Computed values

[hybrid DFT (HSE06)] monoclinic HfO2 in P21/c, N on O's site next to interstitial Li, charge -1, spin 1/2, on the O site with 4 Hf at a mean 2.20 Å, about C1 symmetry, nucleus: Hf with 7 O at 2.05 to 2.24 Å, 3.41 Å from the atom with the most spin (remark: hardly checked against measurements for such a metal; this charge is never the stable one; the orbital term is left out, and may be large; the isotropic part lacks core polarization): isotropic ¹⁷⁷Hf hyperfine coupling a = 23.5 MHz, axial ¹⁷⁷Hf hyperfine coupling b (A∥ = a + 2b) = -1.00 MHz